Calculated properties

Within r2SCAN, Fe₂PtAl₃ in #123 is found to have an abs(m_spin) on Fe (SOC) of 1.88 Bohr magnetons.

Li₄CuWO₆ in #5 was studied in r²SCAN+U, where its E_hull equals 57 meV/atom and its ρ equals 5.68 g/cc.

Within r2SCAN, Na2TmWO4(PO4) in Ibca is found to have an atomic volume of 14.0 A^3/atom.

ScMgAg₂ in #225 was studied in r2SCAN, where its electron occupation of the 3d subshell per scandium atom equals 2.0, its centre of gravity of the occupied Sc 3d states with respect to the Fermi energy equals -1.69 eV, its electron occupation of the 4d subshell per silver atom equals 9.8 and its centre of gravity of the occupied Ag 4d states with respect to the Fermi energy equals -5.29 eV.

Chevrel-phase Mo₃Te₄ was studied in r2SCAN, where its imaginary part of the interband dielectric function at 0.5 eV equals 39, its imaginary part of the interband dielectric function at 0.75 eV equals 23, its imaginary part of the interband dielectric function at 1 eV equals 11, its imaginary part of the interband dielectric function at 1.25 eV equals 7.7, its imaginary part of the interband dielectric function at 1.5 eV equals 6.5 and its imaginary part of the interband dielectric function at 2 eV equals 12.

Within r2SCAN, Zr₄Cu in #87 is found to have a bare Drude plasma energy of 3.55 eV, a minimum unscreened plasma energy over polarizations of 3.32 eV, a lowest bulk plasmon energy of 15.60 eV, a LSPR quality factor −ε′/ε″ (λ = 633 nm) of 0.19, an αs (opaque sample) of 37 % and a fraction of daylight transmitted by a 10-nm-thick film of 22 %.

AgAu₄Zn₃ in #123 was studied in r2SCAN, where its absorptive part ε2 of the interband dielectric function averaged from 800 to 2500 nm equals 21.

Y₄Rh₇As₆ in #229 was studied in r2SCAN, where its density of states at the Fermi level equals 0.40 per eV per atom.

YSc3Au4 in R-3m was studied in r2SCAN, where its mean Bader basin volume V_Bader of Y equals 15.2 Å^3, its mean Bader basin volume V_Bader of Sc equals 11.2 Å^3 and its mean Bader basin volume V_Bader of Au equals 28.6 Å^3.

Within HSE06, Cs₅NaBr₆ in #12 is found to have a computed direct band gap of 5.36 eV, a computed band gap with SOC of 5.19 eV and a computed minimum vertical band gap in the presence of SOC of 5.19 eV.

NpVF₆ in #225 was studied in HSE06, where its computed band gap equals 1.03 eV.

PrMn2Ge2 in I4/mmm was studied in r2SCAN (remark: 4f moments left out), where its logarithmic volume derivative of the magnetic moment equals 0.58 and its bulk modulus −V(∂P/∂V) equals 81.2 GPa.

Fr₂P₃ in #69 was studied in r²SCAN+rVV10, where its electron effective mass along c equals 0.33 m_e, its effective electron mass in the b direction equals 0.52 m_e and its electron effective mass along the a axis equals 1.5 m_e.

Sr₄Zn₂AlSi₅ in #187 was studied in r2SCAN, where its Vzz at the Zn nucleus equals 10.2 ×10²¹ V/m², its ηQ(Zn) equals 0.00, its magnitude of the Zn quadrupole coupling constant equals 30.0 MHz, its highest nuclear quadrupole resonance frequency of zinc equals 9.00 MHz, its Vzz at the Al nucleus equals 0.54 ×10²¹ V/m² and its ηQ(Al) equals 0.00.

Within r2SCAN, BaAuAl in #198 is found to have a formation energy per atom of -0.70 eV/atom.

Within r2SCAN, Hf6IrIn2 in P-62m is found to have an average Bader charge of Hf of 0.99 e, an average Bader charge of Ir of -2.87 e and an average Bader charge of In of -1.53 e.

Within HSE06, LiTmSn in P63mc (remark: 4f levels left out) is found to have a computed band gap of 0.00 eV.

Within r2SCAN, SnNb₃Se₆ in #182 is found to have a N(EF) including spin-orbit coupling of 0.35 per eV per atom.

MgNbIrCu in #216 was studied in r2SCAN, where its bare Drude plasma energy equals 3.14 eV, its lowest bulk plasmon energy equals 14.71 eV, its LSPR quality factor −ε′/ε″ (λ = 633 nm) equals 0.02, its αs (opaque sample) equals 45 %, its fraction of daylight transmitted by a 10-nm-thick film equals 21 % and its absorptive part ε2 of the interband dielectric function averaged from 800 to 2500 nm equals 30.

La₃Pd₂Sn₂ in #57 was studied in r2SCAN, where its total spin moment (SOC included) equals 0.82 μB per formula unit.

Within r2SCAN, La₂Mg₄RhPt in #38 is found to have an elastic stiffness C11 of 81.0 GPa, an elastic stiffness C12 of 58.3 GPa, an elastic stiffness C13 of 37.6 GPa, an elastic stiffness C22 of 72.7 GPa, an elastic stiffness C23 of 43.5 GPa and an elastic stiffness C33 of 114 GPa.

Ni2Si in Pmmn was studied in r2SCAN, where its bulk modulus B equals 213 GPa. When Ni2Si (Pbnm, Pnma) is measured, the bulk modulus is 147 GPa (third-order Birch-Murnaghan fit to 75 GPa, X-ray diffraction).

Within r2SCAN, Cs₃Ba(AsO₄)₂ in #12 is found to have an E_hull of 61 meV/atom, an atomization energy per atom of 4.24 eV/atom and a ρ of 4.68 g/cc.

Fe4Ni15Rh in P4/mmm was studied in r2SCAN, where its atomic volume equals 11.0 A^3/atom.